DFT results

compound & space group & system & method & remark & result \\
\hline
SrRuP & P4/nmm & - & GAM & - & volume 23.8 Å³ per atom \\
magnesium cadmium mercury selenide (Mg$_{3}$CdHg$_{2}$Se$_{6}$) & C2/m & - & PBEsol & doubtful & static dielectric constant 9.8 \\
PtNiB2 & Pmn21 & - & r2SCAN & - & volume 9.7 Å³ per atom \\
Cd5ZnTeS3Se2 & Cm & - & r2SCAN & - & formation energy -0.74 eV per atom \\
LiO$_{2}$Cl & Cmcm & at a pressure of 2 GPa & HSE06+D3 & - & theoretical smallest direct gap 5.282 eV \\
Pd$_{3}$Nb$_{3}$Ti$_{3}$Zr$_{2}$Hf & Cmm2 & - & r²SCAN+rVV10 & - & formation energy -0.33 eV per atom \\
In$_{2}$CdZn$_{3}$P$_{2}$N$_{8}$ & P1 & - & HISS & - & theoretical band gap 3.32 eV \\
silver gold zinc chloride (AgAuZnCl$_{4}$) & I$\bar{4}$ & - & HSE06 & doubtful: it includes the strain energy of another functional's geometry & energy of mixing from Ag2ZnCl4 and Au2ZnCl4 in the I-4 structure -1.952 meV/atom \\
LiMoOsAl & F-43m & +2.4% biaxial strain in the (001) plane, other dimensions held & HSE06 & - & density of states within about 0.2 eV of the Fermi level 0.050 states/eV per atom; energy relative to the unstrained cell 21.50 meV/atom; mean in-plane stress, positive in tension 10.05 GPa \\
MgHgO2 & R-3m & +2% uniaxial strain along [1-100] & r2SCAN & - & lowest optical phonon at the zone centre (negative if imaginary) 129.0 cm⁻¹ \\
Zn$_{3}$HgSeTeS$_{2}$ & Pmm2 & - & Stillinger-Weber (force field) & - & transverse speed of sound in a polycrystal 2.250 km/s; elastic Debye temperature 261.1 K \\
Lu$_{2}$Ac$_{2}$Te$_{5}$S & Cm & -0.8% isotropic strain within the (010) plane & r2SCAN & - & longest distance from Te to its first shell of neighbours 3.574 Å; strain normal to the (010) plane 0.503 % \\
SnCdMgSeS$_{2}$ & Cm & - & HSE06 & - & theoretical band gap 0.97 eV \\
CaPdAu4 & F-43m & - & r2SCAN & - & density of states within about 0.2 eV of the Fermi level 0.205 states/eV per atom \\
BaMg3La2 & P4/mmm & -3% uniaxial strain along [110] & r²SCAN+D3(BJ)-ATM+SOC & - & theoretical band gap 0.00 eV \\
TaCuAg & P4/nmm & - & PBEsol & - & lowest optical phonon at the zone centre (negative if imaginary) 59.14 cm⁻¹; resistivity from phonons at 300 K (in the basal plane) 13.70 μΩ cm; resistivity from phonons at 300 K (along c) 26.74 μΩ cm; electron-phonon coupling constant λ 0.414; electrons' mean free path at 300 K 8.052 nm \\